The (100) surface of Co2Ag2Cu3 (C2/m) (8.5 Å film) was studied in PBEsol, where its E_vac − EF equals 4.38 eV.
A Li_Mg center in AlAu4MgSc2 (R-3m) (1 out of 4) was studied in SevenNet-l3i5 (machine-learned potential), where its substitution energy E_sub equals 0.27 eV.
A (010) slab of ordered InCl0.6I0.4 (C2/m) (4.8 Å thin film) was studied in HSE06, where its calculated energy band gap equals 3.30 eV.
The (010) surface of LiVTiSe4 (Cm) (6.9 Å film) was studied in LDA, where its E_vac − EF equals 5.19 eV.
Br6CsLiTe (P312) was studied in AM05, where its CBM effective mass equals 1.81 m_0.
Within r2SCAN, Br6SnZr (R-3) is found to have a CBM effective mass of 0.57 m_0.
Within r²SCAN+rVV10, a Mo_Al center in cubic AlN (F-43m) (1 out of 16) is found to have a substitution energy E_sub of 5.74 eV.
A (100) slab of SiW (P4/nmm) (11.0 Å thin film) was studied in HISS (remark: doubtful: it includes the strain energy of another functional's geometry), where its surface energy σ equals 3.61 J m⁻².
A (0001) slab of Co2Sn3 (P63/mmc) (12.6 Å thin film) was studied in PBEsol, where its surface energy σ equals 0.85 J m⁻².
A neutral V_Rh center in a sheet of GaRhSe3 (cell size N_atoms = 20) was studied in r2SCAN (remark: doubtful), where its VBM depth below vacuum equals 5.65 eV.
Within PBEsol, a (11-20) slab of CoO6PbRu (P312) (5.0 Å thin film) is found to have a net magnetic moment μ of 0.33 μB per atom.
Within HSE06, a neutral Ti_Pd center (site 1 of 4) in Mg2Pd9Ti (P4/mmm) (48-atom host supercell, chemical potentials taken from the elemental phases) (remark: doubtful: it includes the strain energy of another functional's geometry) is found to have an energy of formation of -1.15 eV.
A neutral v_Mo center (site 1 of 2) in Mo2Te8VW (P3m1) (36-atom host supercell, chemical potentials taken from the elemental phases) was studied in r²SCAN+rVV10, where its energy of formation equals 3.88 eV.
Within HSE06, a Sb_Te center (site 3 of 4) in ordered ZnSe0.5Te0.5 (P3m1) (1 out of 12) is found to have a calculated electronic gap between occupied and empty levels of 0.000 eV.
Within HSE06, a (101) slab of AlSc5Zn4 (P4/mmm) (13.0 Å thin film) is found to have a calculated energy band gap of 0.00 eV.
S3SeTe5Y6 (Cm) was studied in r²SCAN+D3(BJ), where its cell volume per atom equals 30.5 Å³ per atom.
Within HSE06+D3, Bi3Sb4ScSe6Te6 (Pm) is found to have a mixing enthalpy with respect to R3m Sb2Sc2Se3Te3 and R3m Sb2Bi2Se3Te3 of 5.382 meV/atom.
A neutral In_Ti center in CuInSe8Ti4 (I-4m2) (28-atom host supercell, chemical potentials taken from the elemental phases) was studied in PET-OMat-S (machine-learned potential), where its energy of formation equals 1.86 eV.
A neutral Y-on-Co antisite in YTaCo4B4 (P4/mmm) (40-atom cell) was studied in HSE06, where its electronic density of states near the Fermi level (within about 0.4 eV) equals 0.323 states/eV per atom.
Within HISS, ordered Sc4Al0.5In0.5SeS2 (C2/m) is found to have a cell volume per atom of 19.6 Å³ per atom.
Al2CuSe4 (I-42m) was studied in r²SCAN+SOC (remark: doubtful: it includes the strain energy of another functional's geometry), where its formation energy equals -0.75 eV per atom.
CuGaZr (Pnma) was studied in r²SCAN+SOC, where its electronic density of states near the Fermi level (within about 0.4 eV) equals 0.643 states/eV per atom.
Within HSE12s, a Zr_Hf center in Co2HfSi2 (I4/mmm) (1 out of 5) is found to have an electronic density of states near the Fermi level (within about 0.4 eV) of 0.275 states/eV per atom.
A neutral V_Y center in Mg2Si2Y (P4/mmm) (30-atom host supercell, chemical potentials taken from the elemental phases) was studied in LAK (remark: doubtful: it includes the strain energy of another functional's geometry), where its energy of formation equals 3.44 eV.